Computed values

Task: estimate the LDA on PBEsol geometries result for randomly distributed B_Si substitutional defects in cobalt monosilicide in P2₁3 (6.2 per 100 lattice sites, or 12% of the Si sites, begun with parallel moments).
Answer: average magnitude of the atomic magnetic moments 0.00 μ_B and highest absolute value of the atom-resolved magnetic moments m_i 0.07 μ_B